First-principles data

Crystal; Theory; Remark; Em of the Ag–vacancy complex on Au sites, ∥ [1-30] [eV]; Silver interstitial or interstitialcy migration barrier in the [001] direction [eV]; Silver interstitial or interstitialcy migration barrier in the [1-30] direction [eV]
diffusion of Ag along the fcc Au Σ5 (310)[001] symmetric tilt GB; DFT-PBEsol; "the same calculation in r2SCAN missed its lab check; may depend on the cell's width"; 0.80; 0.44; 0.44